Calculated properties

Calculations on a neutral N vacancy (V_N) in InGa3N4 (space group Cm) (2a position, fractional coordinates 0.43, 0, 0.74, nitrogen-rich environment) with r2SCAN meta-GGA yield a formation energy of 1.64 eV.
With r2SCAN meta-GGA, we obtain for a neutral C vacancy (Vac_C) in V8C7 (space group P4_332) (12d site (0.12, 0.37, 0.88), C-rich conditions) a formation energy of 1.08 eV.
With r2SCAN meta-GGA, we obtain for a neutral Ta vacancy (V_Ta) in Ta6Zn7 (space group R-3m) (Ta-rich chemical potential, lattice site 6c, frac. coords. [0, 0, 0.35]) a formation energy of 2.79 eV.
Calculations on a neutral Rh vacancy (V_Rh) in RhRuS4 (space group P2_1/c) (Rh-rich) with r2SCAN meta-GGA yield a formation energy of 0.43 eV.
Calculations on a neutral In vacancy (V_In) in In2TiO5 (space group Pnma) (In-rich chemical potential, lattice site 4c, frac. coords. [0.1, 0.25, 0.08]) with r2SCAN meta-GGA yield a formation energy of 8.20 eV.
Calculations on a neutral O vacancy (V_O) in CaCu3Ru4O12 (space group Im-3) (O-rich) with r2SCAN meta-GGA yield a formation energy of 3.62 eV.
Calculations on a neutral Ba vacancy (V_Ba) in BaAl4O7 (space group Pmn2_1) (Ba-rich) with r2SCAN meta-GGA yield a formation energy of 11.35 eV.
With r2SCAN meta-GGA, we obtain for a neutral Mn vacancy (V_Mn) in Mn2CoAl (space group F-43m) (4a position, fractional coordinates 0, 0, 0, manganese-rich environment) a formation energy of 0.88 eV.
With r2SCAN meta-GGA, we obtain for a neutral Se vacancy (V_Se) in chalcopyrite CuAlSe2 (space group I-42d) (Se-rich) a formation energy of 3.45 eV.
Calculations on a neutral B vacancy (V_B) in wurtzite BP (space group P6_3mc) (B-rich) with r2SCAN meta-GGA yield a formation energy of 4.39 eV.
With r2SCAN meta-GGA, we obtain for a neutral Sc vacancy in ScAg4 (space group I4/m) (Sc-rich) a formation energy of 2.18 eV.
With r2SCAN meta-GGA, we obtain for a neutral Cr vacancy (V_Cr) in CrCoSi (space group Pnma) (Cr-rich) a formation energy of 2.58 eV.
With r2SCAN meta-GGA, we obtain for a neutral Pb vacancy (V_Pb) in CsPb (space group I4_1/acd) (Pb-rich) a formation energy of 1.55 eV.
With r2SCAN meta-GGA, we obtain for a neutral O vacancy (V_O) in LiTaO3 (space group P-1) (under O-rich conditions, 2i site with fractional coordinates 0.46, 0.76, 0.11) a formation energy of 6.06 eV.
With r2SCAN meta-GGA, we obtain for a neutral Sb vacancy (V_Sb) in half-Heusler ScNiSb (Sb-rich) (remark: ends as Ni on Sb's site beside a vacancy of Ni) a formation energy of 4.66 eV.
Calculations on a neutral Pd vacancy (V_Pd) in Pd3B (space group Pnma) (8d site (0.18, 0.07, 0.68), Pd-rich conditions) with r2SCAN meta-GGA yield a formation energy of 1.51 eV.
Calculations on a neutral Ba vacancy (V_Ba) in Ba3NdRu2O9 (space group P6_3/mmc) (Wyckoff 4f, x = 1/3, y = 2/3, z = 0.11, barium-rich growth) with r2SCAN meta-GGA yield a formation energy of 6.05 eV.
With r2SCAN meta-GGA, we obtain for a neutral Cd vacancy (V_Cd) in CdZnS2 (space group Pmc2_1) (Cd-rich) a formation energy of 4.26 eV.
Calculations on a neutral Fe vacancy (V_Fe) in C15 ZrFe2 (space group Fd-3m) (Fe-rich) with r2SCAN meta-GGA yield a formation energy of 3.00 eV.
Calculations on a neutral Co vacancy (V_Co) in Co2Ga2Ge (space group P-3m1) (Co-rich) with r2SCAN meta-GGA yield a formation energy of 0.25 eV.
Calculations on a neutral Y vacancy in Y5Ru2 (space group C2/c) (site 8f at 0.22 0.08 0.32, Y-rich) with r2SCAN meta-GGA yield a formation energy of 2.53 eV.
With r2SCAN meta-GGA, we obtain for a neutral B vacancy (V_B) in Nb5Si3B (space group P6_3/mcm) (B-rich) a formation energy of 0.69 eV.
Calculations on a neutral O vacancy (V_O) in Mg5CdO6 (space group C2/m) (8j, frac. coords. 0.24 0.18 0.24, μ_O at the O-rich limit) with r2SCAN meta-GGA yield a formation energy of 5.77 eV.
Calculations on a neutral Al vacancy (V_Al) in In3AlN4 (space group Cm) (Al-rich) with r2SCAN meta-GGA yield a formation energy of 7.56 eV.
With r²SCAN+U, we obtain for a neutral In vacancy (V_In) in MnInO3 (space group P6_3cm) (4b site (1/3, 2/3, 0.26), In-rich conditions) a formation energy of 7.47 eV.
Calculations on a neutral Ge vacancy in BaAlGe (space group P-6m2) (Ge-rich) with r2SCAN meta-GGA (remark: ends as Al on Ge's site beside a vacancy of Al) yield a formation energy of 2.19 eV.
Calculations on a neutral F vacancy (V_F) in AgRuF7 (space group P2_1/c) (4e (0.03, 0.62, 0.73), F-rich environment) with r²SCAN+rVV10 yield a formation energy of 1.87 eV.
Calculations on a neutral Al vacancy in fluorite-type PtAl2 (space group Fm-3m) (Al-rich) with r2SCAN meta-GGA yield a formation energy of 2.47 eV.
With r2SCAN meta-GGA, we obtain for a neutral Al vacancy (Vac_Al) in YV2Al20 (space group Fd-3m) (Al-rich chemical potential, lattice site 16c, frac. coords. [0, 0, 0]) a formation energy of 0.51 eV.
Calculations on a neutral N vacancy (V_N) in Mg2PN3 (space group Cmc2_1) (4a position, fractional coordinates 0, 0.39, 0.12, nitrogen-rich environment) with r2SCAN meta-GGA yield a formation energy of 4.44 eV.
Calculations on a neutral F vacancy (V_F) in Cs4KLiFe2F12 (space group R-3m) (18h site at (0.14, 0.86, 0.46), F-rich conditions) with r²SCAN+U yield a formation energy of 4.38 eV.
Calculations on a neutral O vacancy in Sr6YMn(BO3)6 (space group P-1) (site 2i at 0.43 0.23 0.5, O-rich) with r²SCAN+U yield a formation energy of 3.71 eV.